formula, system, method, remark, result
excess Rh atom in non-crystalline ZrO2, "charge +1, mean over cells", DD-PBE0 on r2SCAN geometries, not checked against measurements; a learned potential made the glass; a lower path may be missing, barrier to diffuse 10 Å from its lowest-energy site 2.63 eV
gas-phase dissociative electron attachment e⁻ + IrCp(CO)(thf) → Ir(CO)(thf) + Cp⁻, thf: tetrahydrofuran, r2SCAN-D4//ωB97X-D3(BJ), not checked against measurements, thermodynamic energy threshold E_thr at 0 K 1.07 eV